Simulation summary

HISS gives a neutral vacancy on the Sr sublattice (site 2 of 2) in In12 Sc1 Sr3 (P4/mmm) (32-atom cell) a DOS near EF (about ±0.4 eV) of 0.432 states/eV per atom.